Computed values

bridgmanite (MgSiO3) [Pnma]
functional: MVS
theoretical largest eigenvalue gap in the neighborhood of the Fermi level: 7.343 eV
theoretical highest occupied to lowest unoccupied eigenvalue gap: 7.343 eV
observed: MgSiO3 (enstatite, Pbca): band gap = 8.8 eV (300 K, normal-incidence specular reflectance)

Cd2Zn4S3Te3 [P3m1]
functional: DFT-PBEsol
theoretical highest occupied to lowest unoccupied eigenvalue gap: 0.000 eV

chalcopyrite CdGeAs2 [I-42d], Sr substituting for Cd, 1 in 8
functional: MS0
remark: doubtful: it includes the strain energy of another functional's geometry
energy of substitution: -0.62 eV

K4GaBr5 [I4, #79], neutral Br vacancy (5-fold site), 30-atom cell, from the pure elements
functional: DFT-r2SCAN
energy of formation: 3.79 eV